We ran BLYP on lanthanum chromium silicide (LaCrSi) (P4/nmm, #129) (remark: doubtful: it includes the strain energy of another functional's geometry) and found that its E_form is -0.2 eV/atom.
When indium gallium zinc oxide (InGaZnO₄) (R3m, #160) is calculated with DFT-HSE06 (remark: doubtful: it includes the strain energy of another functional's geometry), the E_form is -1.7 eV/atom.
We ran r²SCAN-L on calcium aluminum fluoride (CaAlF₆) (Fm-3m, #225) and found that its E_form is -3.3 eV/atom.
When NaHSe (P4/nmm) is calculated with PET-OMAD-S+D3(BJ) (machine-learned potential), the E_form is -0.6 eV/atom. As measured, NaHSe (phase not stated) has a formation enthalpy of -27.8 kcal/mol (298 K).
We ran DFT-PBEsol on Pt4In3Al (I4/mmm) and found that its E_form is -0.5 eV/atom.
We ran DFT-PBEsol on intermetallic Sc₂AuIn₈ (P4/mmm, #123) and found that its E_form is -0.3 eV/atom.
When silver zinc telluride (AgZnTe₂) (I-42d, #122) is calculated with vdW-DF3-opt1 (remark: doubtful: it includes the strain energy of another functional's geometry), the E_form is -0.1 eV/atom.
We ran DFT-PBEsol on indium gallium aluminum arsenide (In₂Ga₃Al₃As₈) (P3m1, #156) (P3m1 order with 20% unlike pairs) and found that its E_form is -0.3 eV/atom.
We ran DFT-PBEsol on Co2Pt2Ni7 (C2/m) and found that its E_form is 0.0 eV/atom.
We ran rev-vdW-DF2 on MoReS4 (P-6m2) and found that its E_form is -0.7 eV/atom.
When cadmium gold arsenide (CdAu₄As₂) (R-3m, #166) is calculated with DFT-HSE06 (remark: doubtful: it includes the strain energy of another functional's geometry), the E_form is 0.1 eV/atom.
We ran SevenNet-l3i5 (machine-learned potential) on intermetallic Co₂InAg₃Cu₄ (Amm2, #38) (remark: doubtful: it relaxed to a cell whose proportions differ from the given one's by over 8%) and found that its E_form is 0.1 eV/atom.